First-principles data

Within RPBE, Ta occupying an Al site at the coincidence-site-lattice Σ9 (221)[1-10] symmetric tilt boundary in CsCl-type NiAl (Γ = 1/0.74 atoms/nm²) (remark: not checked against measurements) is found to have a segregation energy from a substitutional site in bulk NiAl (negative if bound) (most stable site) of -0.64 eV.